W (space group Pm-3n, cubic), He interstitial (He_{i}), other low-energy He position, CN = 4 (W), 1.79 Å to the nearest regular W lattice site; DFT (r2SCAN); closest He-W contact: 1.95 angstrom